We ran DFT-HSE06 on rhombohedral AuBiTe2 [R-3m] and found that its B0 is 62 GPa.
When monoclinic Bi3La3Se2TeY3 [Cm] is calculated with DFT-r2SCAN, the V/N is 31.0 Å³ per atom.
We ran PET-MAD-S 1.6 (machine-learned potential) on tetragonal In2Nb [P4/mmm] and found that its stiffness matrix element C44 is 46.67 GPa, its Poisson's ratio (Hill) is 0.325, its isotropic aggregate VP is 4.221 km/s, its transverse acoustic velocity vT in polycrystalline form is 2.149 km/s and its θD from elastic constants is 256.6 K.
We ran r²SCAN+rVV10 on Ba2Zn4AlGaPb2 [Amm2] and found that its E_form is -0.35 eV atom⁻¹.
We ran MACE-MPA-0 (machine-learned potential) on La4Cu2AuGe [Pmm2] and found that its V/N is 26.7 Å³ per atom.
We ran SevenNet-0 (machine-learned potential) on tetragonal CuLiO4Sr2 [P4/mmm] (in the LiSr2AgO4 lattice) (remark: without LO-TO splitting) and found that its highest-frequency Γ mode without LO–TO splitting is 455 cm^-1.
When GaTaO4 [F-43m] is calculated with DFT-r2SCAN (remark: doubtful), the hole effective mass (harmonic mean over directions) is 3.526 m₀.
We ran HISS on Sc2SiTe [R3m] and found that its calculated band gap Eg is 0.00 eV.